Neutral V_Sn in indium tin iodide (InSnI3) (R-3, No. 148) (30-atom simulation cell) was studied in DFT-r2SCAN, where its average outward breathing displacement of the defect's nearest neighbours equals 0.002 Å and its largest displacement of a host atom equals 0.634 Å.